Calculated properties

Pb2GaTaO6 [R3] / PBE / net magnetic moment 0.00 μB per atom
KRu₂P₂ [I4/mmm, tetragonal] / r2SCAN / shear modulus 35 GPa / Young's modulus 86 GPa
K₃Ag₃As₂ [R3̄m, rhombohedral] / HSE06 / calculated band gap 1.82 eV
KAlTe₂ [C2/c, monoclinic] / HSEsol / calculated band gap 2.82 eV